First-principles data

[PET-OMAD-S (machine-learned potential)] Pb4SnSe5 (I4/mmm), sheared by +1.5% between the [100] and [001] axes: total energy per atom referenced to zero strain = 0.205 meV/atom, shearing stress (τ) = 0.152 GPa
[GGA-PBEsol] TaTi2PdSi4 (Pmmm), at 10 gigapascals: mean density of states in a window of roughly ±0.2 eV centred on E_F = 0.647 states/eV per atom
[GGA-PBEsol] B2 NiTi (Pm-3m) (remark: without LO-TO splitting): highest phonon wavenumber at q = 0 (without LO–TO splitting) = 212 cm⁻¹
[WC] rock-salt TiC (Fm-3m): single-crystal elastic constant C44 = 177.6 GPa, polycrystalline Poisson's ratio ν (Hill average) = 0.211, isotropic aggregate V_P = 10.25 km/s, isotropic aggregate V_S = 6.201 km/s, Debye temperature from elastic constants = 947.6 K; vs experiment: C44 = 178.8 GPa, Poisson's ratio = 0.19 (bulk value), longitudinal speed of sound = 10.03 km/s (298 K), transverse speed of sound = 6.1 km/s (ceramic, 96% dense, pulse-echo ultrasonic), Debye temperature = 940 K (from elastic constants, per gram-atom of alloy)